With DFT-PBEsol, we obtain for a Sc-for-Hf substitution (Sc_Hf) in hexagonal HfPtAl intermetallic [P6̄2c] (1 in every 12 substituted) a substitution energy of -0.3 eV.
Calculations on Si substituting for As in ScAsTe [P4/nmm] (1 in 8) with DFT-HSE06 (remark: doubtful) yield a substitution energy of 0.8 eV.
With SCAN+rVV10, we obtain for a Bi-for-Sb substitution (Bi_Sb) in rhombohedral Ag₃SbSe₃ [R3̄] (1 in every 4 substituted) (remark: doubtful: it includes the strain energy of another functional's geometry) a substitution energy of -0.2 eV.
With DFT-PBEsol, we obtain for a Pb-for-In substitution (Pb_In) (site 3 of 3) in tetragonal Ba₂Mg₃In₄Al intermetallic [P4̄m2] (1 in every 16 substituted) a substitution energy of -0.1 eV.
Calculations on a Ni-for-Ag substitution (Ni_Ag) (site 2 of 2) in triclinic barium silver selenide (Ba₂Ag₂Se₃) [P1̄] (1 in every 8 substituted) with r2SCAN+rVV10 (remark: doubtful: it includes the strain energy of another functional's geometry) yield a substitution energy of 0.9 eV.
Calculations on a Pb-for-Li substitution (Pb_Li) (site 1 of 2) in rhombohedral sodium lithium indium fluoride (NaLi₂InF₆) [R3] (1 in every 8 substituted) with PBEsol+D3(BJ) (remark: doubtful: it includes the strain energy of another functional's geometry) yield a substitution energy of 4.7 eV.
With MS1, we obtain for an Y-for-Ti substitution (Y_Ti) in gamma-CuTi-type TiAg (1 in every 16 substituted) (remark: doubtful: it includes the strain energy of another functional's geometry) a substitution energy of 1.0 eV.
With DFT-PBEsol, we obtain for Hf substituting for Ti in L12 TiAl3 [Pm-3m] (1 in 8) a substitution energy of 0.0 eV.
With MS1, we obtain for a Sn-for-Mg substitution (Sn_Mg) (next to 4 Mg and 12 Zn) in trigonal Mg₃TiZn₈ intermetallic [P3m1] (1 in every 9 substituted) (remark: doubtful: it includes the strain energy of another functional's geometry) a substitution energy of 0.6 eV.
Calculations on an As-for-S substitution (As_S) (next to 1 Hf and 2 Zr) in trigonal ordered Hf₀.₂₅Zr₀.₇₅SSe [P3] (1 in every 12 substituted) with r2SCAN+D3(BJ) yield a substitution energy of 2.9 eV.
With r2SCAN+rVV10, we obtain for Sb substituting for Sn in Ag2FeSnSe4 [Pmn21] (1 in 4) (remark: doubtful: it includes the strain energy of another functional's geometry) a substitution energy of 1.1 eV.
Calculations on Hg substituting for Al (site 2 of 2) in In3Al2As2Sb3 [Cm] (1 in 6) with PBEsol+D3(BJ) (remark: doubtful: it includes the strain energy of another functional's geometry) yield a substitution energy of 0.5 eV.
With SCAN+rVV10, we obtain for a Cd-for-Ga substitution (Cd_Ga) (site 2 of 2) in tetragonal indium gallium aluminum arsenide (In₂Ga₃AlAs₆) [P4̄m2] (1 in every 6 substituted) (remark: doubtful: it includes the strain energy of another functional's geometry) a substitution energy of 1.0 eV.
Calculations on I substituting for Se in TiSe [P-6m2] (1 in 18) with OFR2 (remark: doubtful: it includes the strain energy of another functional's geometry) yield a substitution energy of 2.4 eV.
Calculations on an Al-for-Zn substitution (Al_Zn) (site 1 of 2) in willemite-type Zn₂GeO₄ (1 in every 12 substituted) with MACE-MPA-0 (machine-learned potential) yield a substitution energy of -3.3 eV.
With DFT (LDA), we obtain for Hf substituting for Ga in alpha-AgGaO2 [R-3m] (1 in 7) (remark: doubtful: it includes the strain energy of another functional's geometry) a substitution energy of -3.0 eV.
Calculations on a Sb-for-Bi substitution (Sb_Bi) in tetragonal copper bismuth indium selenide (Cu₂BiInSe₄) [I4̄2m] (1 in every 4 substituted) with r2SCAN+D3(BJ) yield a substitution energy of 0.6 eV.
With BLYP, we obtain for a Rh-for-Ge substitution (Rh_Ge) in A15 Nb₃Ge (1 in every 8 substituted) (remark: doubtful: it includes the strain energy of another functional's geometry) a substitution energy of -0.6 eV.
With DFT-PBEsol, we obtain for a Sn-for-Ga substitution (Sn_Ga) in trigonal Sr₃Ga₃Ge₂TaO₁₄ [P321] (1 in every 6 substituted) a substitution energy of 2.3 eV.
With MACE-MPA-0 (machine-learned potential), we obtain for Ca substituting for La in La2Cu2O5 [Pbam] (1 in 8) a substitution energy of 1.9 eV.
With DFT-r2SCAN, we obtain for a Bi-for-Ge substitution (Bi_Ge) (site 1 of 5) in monoclinic Sn₃Si₃CGe₅ [Cm] (1 in every 15 substituted) a substitution energy of 1.5 eV.
With DFT-r2SCAN, we obtain for Bi substituting for Nb in rock-salt NbC [Fm-3m] (1 in 16) a substitution energy of 7.4 eV.
Calculations on P substituting for S (next to 1 Mo and 2 Ti) in TiMo2S3Se3 [Cm] (1 in 9) with SCAN+rVV10 (remark: doubtful: it includes the strain energy of another functional's geometry) yield a substitution energy of 2.0 eV.
Calculations on a Cd-for-In substitution (Cd_In) in monoclinic PdAu₃In intermetallic [C2/c] (1 in every 6 substituted) with DFT-HSE06 (remark: doubtful: it includes the strain energy of another functional's geometry) yield a substitution energy of 0.2 eV.